First-principles data

| formula | space group | method | remark | mixing energy relative to Ta₂WTe₆ and Ta₂WS₆ in the C2/m structure [meV per atom] |
|---|---|---|---|---|
| monoclinic Ta₂WTe₄S₂ | #8 | SG4 | doubtful: it includes the strain energy of another functional's geometry | 8.581 |
| Ta2WTeS5 | Cm | PET-MAD-S 1.6 (machine-learned potential) | doubtful: it includes the strain energy of another functional's geometry | 8.915 |